- bixbyite In₂O₃ [Ia3̄], Zn substitutional on In paired with a H interstitial defect, charge +1, spin 1/2, on the In site with 6 O at a mean 2.19 Å, about C1 symmetry, nucleus: In with 6 O at 2.12 to 2.27 Å, 2.27 Å from the atom with the most spin: DD-PBE0 on HSE06 geometries (remark: the isotropic part lacks core polarization) isotropic ¹¹⁵In hyperfine coupling a -50.2 MHz, axial ¹¹⁵In hyperfine coupling b (A∥ = a + 2b) -2.11 MHz